DFT results

At the r2SCAN+rVV10//rev-vdW-DF2 level, HCO_ad → CH_ad + O_ad on IrSi (011) (Si-terminated, axes b < a < c) (remark: the same calculation in rev-vdW-DF2 missed its lab check) shows an activation barrier from the adsorbed reactant of 1.46 eV.
At the optB88-vdW//rev-vdW-DF2 level, the reaction Cu(acac)2* → Cu(acac)* + acac* on Al-terminated θ-CuAl2(001) precovered with 2.7 C2H5 per nm² (1.83 nm² cell, acac: acetylacetonate) (remark: the same calculation in rev-vdW-DF2 missed its lab check on clean surfaces' barriers; the surface itself rearranges; a bond is so stretched that an adsorbate may be little more than its pieces; it may split as it lands; the saddle has no imaginary mode on a rigid slab) shows an activation barrier from the adsorbed reactant of 0.27 eV.
At the r2SCAN+rVV10//rev-vdW-DF2 level, CH<sub>3</sub>C(C)O* → CH<sub>3</sub>CO* + C* on Rh(111) (remark: the same calculation in rev-vdW-DF2 missed its lab check; the slab's lower magnetic state isn't used) shows an activation barrier from the adsorbed reactant of 0.56 eV.
According to rev-vdW-DF2, SiHN(CH<sub>3</sub>)<sub>2</sub>* dissociation to SiN(CH<sub>3</sub>)<sub>2</sub>* + H* on the NiSi(111) surface exposing both Ni and Si (remark: this method missed its lab check) has an activation barrier from the adsorbed reactant of 0.65 eV.
According to RPBE//rev-vdW-DF2, the dissociation of adsorbed CH<sub>3</sub>CH(CH<sub>3</sub>)O into adsorbed CH<sub>3</sub>C(CH<sub>3</sub>)O and H on W(110) has an activation barrier from the adsorbed reactant of 0.98 eV.
At the optB88-vdW//rev-vdW-DF2 level, dissociation of adsorbed cyclo[C(CHCH<sub>2</sub>)CHCHCHCH] into cyclo[C(CHCH)CHCHCHCH]* and H* on Ni(111) (remark: the same calculation in rev-vdW-DF2 missed its lab check) shows an activation barrier from the adsorbed reactant of 0.68 eV.
According to RPBE//rev-vdW-DF2, the reaction Ta(HBr)(NH)Br3* → Ta(NH)Br3* + HBr* on N-terminated ε-TaN(10-11) (remark: the top lies below the separated reactants or products) has an activation barrier from the adsorbed reactant of -0.28 eV.
At the optB88-vdW//rev-vdW-DF2 level, the reaction Ti(N(CH3)2)2(NH)* → Ti(N(CH3)2)2N* + H* on N/Ti-terminated TiN(100) (remark: the same calculation in rev-vdW-DF2 missed its lab check) shows an activation barrier from the adsorbed reactant of 1.21 eV.
At the r2SCAN+rVV10//rev-vdW-DF2 level, dissociation of adsorbed cyclo[CCCHCHCHCH] into cyclo[CCCCHCHCH]* and H* on Ir(211) (remark: the same calculation in rev-vdW-DF2 missed its lab check) shows an activation barrier from the adsorbed reactant of 1.15 eV.
According to optB88-vdW//rev-vdW-DF2, the reaction Ta(N(CH3)2)* → Ta(CH3NCH2)* + H* on Al-terminated Al3Ta(110) (remark: the same calculation in rev-vdW-DF2 missed its lab check; the barrier may be too low, as DFT didn't follow the whole path) has an activation barrier from the adsorbed reactant of 0.48 eV.
At the RPBE//rev-vdW-DF2 level, the dissociation of adsorbed BHCl<sub>2</sub> into adsorbed BHCl and Cl on Mo(110) shows an activation barrier from the adsorbed reactant of 0.09 eV and an energy of the transition state relative to the gas-phase reactant of -1.34 eV.
At the r2SCAN+rVV10//rev-vdW-DF2 level, loss of the CH<sub>3</sub>NC(CH<sub>3</sub>)NCH<sub>2</sub> ligand from Ru(CH<sub>3</sub>NC(CH<sub>3</sub>)NCH<sub>2</sub>)* to the Ru(0001) surface, leaving Ru* (remark: the same calculation in rev-vdW-DF2 missed its lab check) shows an activation barrier from the adsorbed reactant of 0.53 eV.